Crystal  Space group  Method  Result
Ta3Be2  P4/mbm  DFT (PBE)  net magnetization 0.00 μB per atom
RbFeCoH6  P3m1  DFT (r2SCAN)  cell volume per atom 15.8 A^3/atom